DFT results

crystal & space group & functional & result \\
\hline
BiRhS & P213 & r2SCAN+D4 & minimum splitting between the top two valence bands near the VBM 0.28 eV; lowest hole effective mass in any crystal direction 0.43 m₀; m$_h$* along the heaviest direction 0.43 m₀; vertical energy spacing from the valence band edge to the next band below 0.62 eV; largest effective mass of either carrier type along any direction 0.94 m₀ \\
CuTeSeCl & No. 14 & r2SCAN+D4 & minimum splitting between the top two valence bands near the VBM 0.00 eV; lowest hole effective mass in any crystal direction 1.71 m₀; m$_h$* along the heaviest direction 6.51 m₀; vertical energy spacing from the valence band edge to the next band below 0.09 eV; mean valence-band hole mass parallel to the layers 1.80 m₀ \\